Simulation summary

zinc metasilicate (ZnSiO₃) [Amm2]
functional: HSE06
formation energy: -2.32 eV/atom
experimental value: ZnSiO3 (phase not stated): formation enthalpy = -294.6 kcal/mol (298 K)

intermetallic Au₃Ag₂ [C2/m], ε_biax = -1.2% in the (001) plane
functional: r2SCAN
lattice constant a: 9.512 Å
lattice constant b: 2.877 Å
lattice constant c: 7.176 Å
density: 15.47 g/cm³
mean distance to the nearest neighbour: 2.869 Å
shortest distance from Ag to its first shell of neighbours: 2.868 Å